ωB97M-V//r2SCAN+rVV10 with a CCSD(T) cluster correction run on OH-covered SiO2 (0001) surface (α-quartz model) with 9.7 silanediol-type hydroxyls per nm², counted as OH, etch step (*O)2Si(OH)2 + HF(g) → (*O)2SiF(OH) + H2O(g) (HF replacing OH), 1.44 nm² cell (remark: not checked against measurements) finished: adsorption energy before reaction (negative if bound) = -0.44 eV, reaction energy (from the separated reactants to the separated products) = -0.01 eV, reaction energy (from the separated reactants to the adsorbed products, before desorption) = -0.47 eV, desorption energy of the gaseous product = 0.46 eV
DFT (r2SCAN) run on monoclinic ZrO2 (space group P21/c), Co on Zr's site finished: unpaired electrons (charge +3) = 0.0, unpaired electrons (charge +2) = 1, unpaired electrons (charge +1) = 2, unpaired electrons (charge -1) = 4, unpaired electrons (charge -2) = 3, unpaired electrons (charge -3) = 2
a mean-field microkinetic model on RPBE//rev-vdW-DF2 (worse than guessing on published processes) run on TiAl growth by thermal ALD from alternating pulses of Ti(C6H6)2 (first) and AlH(CH3)2 (second) on a γ-TiAl(110) substrate with Al termination, doses: 10 Pa for 2 s then 100 Pa for 10 s, with 5 s purges (remark: this model missed its lab check; the model has no sink for the precursor's carbon, so any that stays limits growth; saturation is unsure, as dense layers rebuild the surface; no growth of TiAl, with solid TiC favoured; that may be false, as this functional puts deposition too far uphill) finished: net Al growth per cycle (100 °C) = 0.00 atoms/nm², net Ti growth per cycle (100 °C) = 0.00 atoms/nm²
transition-state theory on r2SCAN+rVV10 run on bare copper(111), reaction [C11H19O2]* + Hf(NMe2)4 → NMe2* + [C11H19O2]Hf(NMe2)3* (Hf(NMe2)4 = tetrakis(dimethylamido)hafnium) at a full inhibitor layer of 2,2,6,6-tetramethyl-3,5-heptanedione (enol) (bound by Hthd → C11H19O2* + ½ H2; 1.3 per nm²), 1.48 nm² cell, gas at 10 Pa (remark: not checked against measurements; a product has no bond to the surface, and might desorb; an unconfirmed saddle; the product can fall back, so it assumes a further step that takes 1 s; with estimated vibrations) finished: log10 of the net rate per site in s⁻¹, ignoring competing reactions (150 °C) = 4.0, log10 of the net rate per site in s⁻¹, ignoring competing reactions (250 °C) = 0.1, log10 of the net rate per site in s⁻¹, ignoring competing reactions (350 °C) = -2.8
r2SCAN with HSE06 band edges run on 4H-silicon carbide, Mo interstitial (Mo_i) (remark: a lower state may be missing; less sure for a partly filled d or f shell; the host's gap may be too narrow) finished: transition level above valence band (+2/+1) = 1.03 eV, transition level below conduction band (+2/+1) = 2.10 eV, transition level above valence band (+1/0) = 1.98 eV, transition level below conduction band (+1/0) = 1.16 eV
RPBE//rev-vdW-DF2 run on Hf(N(CH3)2)Cp adsorbed on Hf/N-terminated HfN(100) (remark: the same calculation in rev-vdW-DF2 missed its lab check; the program warned about an electronic state) finished: formation energy (against Hf(s), CH4(g), NH3(g) and H2(g)) = 7.36 eV
r2SCAN+rVV10 run on clean Ge(001)-2×1, strained by −3.0% in its plane, neutral As atom on Ge's site, 1.20 nm² cell finished: mean length of the As atom's bonds to the host (in the top atomic layer) = 2.50 Å, mean length of the As atom's bonds to the host (in the second atomic layer) = 2.48 Å, mean length of the As atom's bonds to the host (in the third atomic layer (between the dimer rows)) = 2.48 Å, mean length of the As atom's bonds to the host (in the third atomic layer (under a dimer row)) = 2.46 Å, mean length of the As atom's bonds to the host (in the fourth atomic layer (between the dimer rows)) = 2.49 Å, mean length of the As atom's bonds to the host (in the fourth atomic layer (under a dimer row)) = 2.45 Å
PBEsol ΔSCF on r2SCAN+rVV10 geometries run on clean (110) surface of RuAl, surface Ru atom (bonded to 6 Al and 4 Ru, and to O of the adsorbate; level with the adsorbate-free surface's top heavy atom) beside reacted SiMe3(OMe) (split into C3H9OSi (on Al and Ru) and CH3 (on Al and Ru)), coverage 1.00 per nm² (remark: its lab check passed, but had no case like this; other products may be lower) finished: core-level Ru 3d5/2 binding-energy shift (relative to the substrate's own line) = -0.02 eV
r2SCAN on r2SCAN+rVV10 geometries run on am-InGaZnO4 with a surface OH concentration of 6.9 per nm², C atom (bonded to 2 H and C, and to O of the surface) of intact adsorbed C2H4, coverage 0.86 per nm² (remark: one small patch, and a learned potential made the glass; the surface is metastable, as it has a lower form; a bond of the surface opens) finished: Bader charge of C (ground state) = 0.48 e, Bader charge of C (with the core hole, counting its charge) = -0.53 e, adsorbate's gain of Bader electrons with the core hole (which overstates the charge transfer) = 0.69
hybrid DFT (HSE06) run on Zn0.67Mg0.33O:Se (wurtzite, 2.08% of anion sites substituted), stress-free, one quasi-random Zn32Mg16O47Se cell, single domain (remark: not checked against measurements) finished: elastic constant C11 = 204 GPa, elastic constant C12 = 111 GPa, elastic constant C13 = 97 GPa, elastic constant C33 = 192 GPa, elastic constant C44 = 47 GPa
rev-vdW-DF2 run on transition state for diffusion of N into the Si-terminated tetragonal MoSi2(112) surface, 1.2 N atoms/nm², between its most stable site on the surface and that up to 2.15 Å deep finished: vibrational frequency of N in the fixed host (lower of two modes across the path) = 287 cm⁻¹, vibrational frequency of N in the fixed host (higher of two modes across the path) = 759 cm⁻¹
transition-state theory on HSE06-D3(BJ)//r2SCAN+rVV10 run on a-Si2N2O with coverages of 1.7 nm⁻² for NH2, 3.4 nm⁻² for OH and 3.4 nm⁻² for NH, etch step (*NH)(*O)SiF2 + HF(g) + H2O(g) → (*O)SiF3···*NH2 + H2O(g) (HF adding across the Si-N back bond, with H2O as the proton's relay; once the site has reacted with 1 HF), at the Si that starts bonded to F at 1.58, F at 1.60, O at 1.62 and N at 1.68 Å, 1.18 nm² cell (remark: r2SCAN+rVV10 missed its lab check on barriers; a lower path may exist; its edge-sharing tetrahedra may be unusually reactive; one patch of a glass that a learned potential made; one site of one small amorphous model; the surface is metastable, as it has a lower form) finished: log10 of the rate constant of crossing the barrier in s⁻¹ (from the adsorbed state, 25 °C) = -11.7, log10 of the rate constant of crossing the barrier in s⁻¹ (from the adsorbed state, 250 °C) = -1.7, log10 of the rate constant of crossing the barrier in s⁻¹ (from the adsorbed state, 600 °C) = 3.6
r2SCAN+rVV10 run on P42/nmc-phase Hf0.5Zr0.5O2 whose cation sites are 3.12% Mg and whose O sites are 1.56% vacant, the vacancies compensating the dopant, clamped to the polar phase's (111) plane at -2% biaxial strain, in its own lowest orientation, one quasi-random Zr16Hf15MgO63 cell (remark: this method missed its lab check; the tetragonal cell is distorted, and is tetragonal only on average) finished: energy relative to the polar Pca21 film = 15.8 meV per formula unit
CCSD(T)//ωB97X-D3(BJ) run on gaseous Y(SiH3)3, name: tris(silyl)yttrium (remark: not checked against measurements) finished: vertical ionization energy = 8.58 eV, adiabatic ionization energy (the cation is rearranged) = 6.62 eV, vertical electron affinity = 1.58 eV, adiabatic electron affinity = 1.81 eV, anion vertical detachment energy = 1.90 eV
DFT (r2SCAN) run on amorphous InGaZnO_x (In/Ga/Zn molar ratio 1/3/6), Zn atom (neighbours O at 1.87, 1.92 and 1.95 Å; nearest metal Zn at 2.86 Å; 2.2 Å from the defect) at an O vacancy (charge +1; the missing O was bonded to 1 Ga and 3 Zn; nearest metals Zn at 1.7 Å, Zn at 1.9 Å, Zn at 2.2 Å, Zn at 2.9 Å and Ga at 2.9 Å) (remark: a learned potential made the glass; this form is never the stable one in HSE06) finished: net s spin on the atom (in its PAW sphere) = 0.019 electrons, net p spin on the atom (in its PAW sphere) = 0.033 electrons, net d spin on the atom (in its PAW sphere) = 0.016 electrons
PBEsol on rescaled r2SCAN geometries run on dititanium nitride (Ti2N) (space group P42/mnm, No. 136), C at a vacancy trap on the N sublattice, C next to 6 Ti (remark: not checked against measurements; the lowest interstitial has a host atom off its site, which may take a high barrier to reach; in the undisturbed crystal it would dissolve less, bind to vacancies much more strongly and perhaps move faster) finished: binding energy of interstitial C to the vacancy (positive if they attract, without zero-point energy) = 2.10 eV, binding energy of interstitial C to the vacancy (positive if they attract, with zero-point energy from r2SCAN) = 2.10 eV